Computed values

[r2SCAN] YTe2 (space group C2/m): D_calc = 5.38 g/cm^3, energy relative to competing phases = 53 meV atom⁻¹, crystal binding energy relative to isolated atoms = 4.25 eV/atom
[r2SCAN] VMoTc2 (space group Fm-3m): D_calc = 9.91 g/cm^3, energy relative to competing phases = 31 meV atom⁻¹, crystal binding energy relative to isolated atoms = 5.90 eV/atom, density of states at the Fermi level = 0.80 per eV per atom
[r²SCAN+rVV10] Ac2OsN3 (space group Immm): D_calc = 11.27 g/cm^3, energy relative to competing phases = -33 meV atom⁻¹, crystal binding energy relative to isolated atoms = 6.13 eV/atom, density of states at the Fermi level = 0.39 per eV per atom
[r2SCAN] YFe2Co5B2 (space group Cmmm): D_calc = 7.61 g/cm^3, energy relative to competing phases = 110 meV atom⁻¹, crystal binding energy relative to isolated atoms = 5.19 eV/atom, density of states at the Fermi level = 0.24 per eV per atom